Computed values

| Crystal | System | Method | Remark | Lower limit of log10 of the uptake rate on Cu(111) over that on fluorinated Si3N4 (150 °C) | Lower limit of log10 of the uptake rate on Cu(111) over that on fluorinated Si3N4 (250 °C) | Lower limit of log10 of the uptake rate on Cu(111) over that on fluorinated Si3N4 (350 °C) | Upper limit of log10 of the uptake rate on Cu(111) over that on fluorinated Si3N4 (150 °C) | Upper limit of log10 of the uptake rate on Cu(111) over that on fluorinated Si3N4 (250 °C) | Upper limit of log10 of the uptake rate on Cu(111) over that on fluorinated Si3N4 (350 °C) |
|---|---|---|---|---|---|---|---|---|---|
| bare Cu(111) versus amorphous Si3N4 with 4.3 F and 4.3 NH per nm² | initial uptake of HfCl4 with no inhibitor, 10 Pa precursor partial pressure | transition-state theory on rev-vdW-DF2//r2SCAN+rVV10 (no better than guessing on published processes) | this method missed its lab check on sticking probabilities; first steps on ideal surfaces, not a film's selectivity; one patch of a glass that a learned potential made; the limits are for a further step that takes 1 s or no time; the slab has a lower form; this approach missed its lab check on selectivity | -1.5 | -3.6 | -5.0 | 7.3 | 6.6 | 6.0 |